Simulation summary

Q: What does linear response in r²SCAN give for Er4Pt3Ga in Pmm2?
A: The λ is 0.43.

Q: What does linear response in r²SCAN give for ordered Sr0.25Ca0.75AlSi in P-6m2?
A: The λ is 0.93.

Task: estimate the linear response in r²SCAN result for Sc3GaN in Pm-3m.
Answer: λ 0.19

Q: What does linear response in r²SCAN give for Ta2V3Ge in Cmcm?
A: The λ is 0.75.